First-principles data

With PBEsol on HSE06 geometries, we obtain for a defect pair of Mg incorporated on the Hf sublattice and W incorporated on the Hf sublattice (MgHf–WHf) in HfZrO4 in #7 (polar orthorhombic phase, Hf and Zr in alternate (001) planes, charge -2, spin 1, about C1 symmetry, nucleus: O with 1 W at 2.02 Å and 2 Zr at 2.06 to 2.16 Å, 2.02 Å from the atom with the most spin) a ¹⁷O Fermi contact term of 1.59 MHz, an anisotropic part b of the ¹⁷O hyperfine interaction (A∥ = a_iso + 2b) of 2.57 MHz, an oxygen-17 quadrupole coupling constant (QCC) of -2.48 MHz and a net spin within the atom's Voronoi cell of 0.071 electrons.